## PdAuIn8 (space group C222)
WC results
remark: doubtful: it includes the strain energy of another functional's geometry
ΔE<sub>mix</sub> vs. Ccce AuIn<sub>4</sub> and Ccce PdIn<sub>4</sub>: -1.357 meV per atom